{"compound": "ligand redistribution TiBr₄(g) + In(CH₃)₃(g) → Ti(CH₃)Br₃(g) + In(CH₃)₂Br(g)", "method": "transition-state theory with Eckart tunneling on ωB97M-V//ωB97X-D3(BJ)", "remark": "not checked against measurements; part of the path wasn't followed, so the barrier may be higher", "log10 of the reaction probability per collision (100 °C, high-pressure limit)": -7.1, "log10 of the reaction probability per collision (200 °C, high-pressure limit)": -6.9, "log10 of the reaction probability per collision (300 °C, high-pressure limit)": -6.7, "log10 of the reaction probability per collision (400 °C, high-pressure limit)": -6.5}
{"compound": "Sr₄Zr₃O₁₀ in the Ruddlesden-Popper structure", "system": "(001) film at -2% biaxial strain, space group P21/c, the ideal Ruddlesden-Popper cell's axes a ≤ b", "method": "PBEsol", "remark": "the same calculation in r2SCAN+rVV10 missed its lab check; the Ruddlesden-Popper cell can't hold tilts that may lower it; r2SCAN+rVV10 missed a lab check of how strain shifts anatase's soft mode", "soft-mode frequency along a [cm-1]": 78, "soft-mode frequency along b [cm-1]": 78, "soft-mode frequency along c [cm-1]": 155, "soft-mode share of the ionic permittivity along a": 0.10, "soft-mode share of the ionic permittivity along b": 0.10, "soft-mode share of the ionic permittivity along c": 0.13}
{"compound": "near-interface As vacancy in Al₂O₃/In₀.₅Ga₀.₅As(110)", "system": "3.1 Å into the In0.5Ga0.5As from interface 1, the upper (110) face of In0.5Ga0.5As against Al2O3, at a site bonded to 2 Ga + 2 In", "method": "HSE06", "remark": "one site in one model; a metastable level; this method missed its lab check", "transition level above valence band of In0.5Ga0.5As (+3/+2) [eV]": 0.01, "transition level below conduction band of In0.5Ga0.5As (+3/+2) [eV]": 0.51, "transition level above valence band of amorphous Al2O3 (+3/+2) [eV]": 4.09, "transition level below conduction band of amorphous Al2O3 (+3/+2) [eV]": 1.35}
{"compound": "PtAl₂ (platinum dialuminide)", "space_group": "Fm3̄m, cubic", "system": "nitrogen interstitial, under 1 bar of N2, if no compound forms", "method": "r2SCAN", "remark": "not checked against measurements; the lowest interstitial has a host atom off its site, which may take a high barrier to reach; in the undisturbed crystal it would dissolve less, bind to vacancies much more strongly and perhaps move faster", "log10 of the solubility in N atoms per host atom (100 °C)": -8.1, "log10 of the solubility in N atoms per host atom (400 °C)": -6.1, "log10 of the solubility in N atoms per host atom (800 °C)": -5.1}
{"compound": "substrate-free ZrO₂ film 6 cation layers thick, cut parallel to the (010) plane of the non-polar Pbcn crystal", "system": "indexed on a 5.0 × 5.6 × 5.2 Å cell, bare", "method": "HSE06 on r2SCAN+rVV10 geometries", "remark": "not checked against measurements; the Pbcn crystal isn't quite a minimum; it may have no barrier to the lower form; only metastable; the k-mesh can miss a band edge", "ionisation energy (mean of both faces) [eV]": 5.22, "electron affinity (mean of both faces) [eV]": 1.24, "theoretical band gap (counting any surface states) [eV]": 4.0}
{"compound": "AlN(10-10), with one NH2 on each top Al and one H on each top N", "system": "N atom (in C4H13N2Si; bonded to 2 C and Si; accepting an H bond from N; one of 2 alike) of the adsorbed product of the step N-H* + SiH(NMe2)3 → N-SiH(NMe2)2* + HNMe2, coverage 1.08 per nm²", "method": "r2SCAN ΔSCF on r2SCAN+rVV10 geometries", "remark": "its lab check passed, but had no case like this; the product may have lower forms", "core-level N 1s binding energy (from the vacuum level of the adsorbate-free surface, calibrated to one measured line) [eV]": 402.64, "core-level N 1s binding-energy shift (relative to the substrate's own line) [eV]": 1.78, "initial-state part of the N 1s shift (relative to the substrate's own line) [eV]": 0.79, "final-state (screening) part of the N 1s shift (relative to the substrate's own line) [eV]": 0.99}
{"compound": "cuprite (dicopper oxide)", "system": "chlorine atom occupying an oxygen lattice site complexed with a chlorine atom occupying an oxygen lattice site, charge -2", "method": "r2SCAN", "Bader charge of Cu (one atom 3.1 Å from the defect's centre) [e]": 0.21, "Bader charge of Cu (one atom 3.4 Å from the defect's centre) [e]": 0.24, "Bader charge of Cu (mean over 2 atoms 3.9 Å from the defect's centre) [e]": 0.55, "Bader charge of Cu (one atom 4.1 Å from the defect's centre) [e]": 0.56, "Bader charge of Cu (one atom 4.7 Å from the defect's centre) [e]": 0.58, "Bader charge of Cu (one atom 4.8 Å from the defect's centre, the lower in value of 2 sorts there) [e]": 0.11}
{"compound": "α-cristobalite SiO₂(101) slab with single (Q3) silanols at a coverage of 4.9 nm⁻²", "system": "Sb atom (in C4H12N2Sb; bonded to 2 N, and to O of the surface) of the adsorbed product of the step O-H* + Sb(NMe2)3 → O-Sb(NMe2)2* + HNMe2, coverage 0.61 per nm²", "method": "HSE06 ΔSCF on r2SCAN+rVV10 geometries", "remark": "not checked against measurements; the product may have lower forms; less sure, as electrons probably drifted into a level that the hole pulls down", "core-level Sb 3d5/2 binding-energy shift (relative to Sb bonded to 3 N in gaseous Sb(NMe2)3) [eV]": 0.99}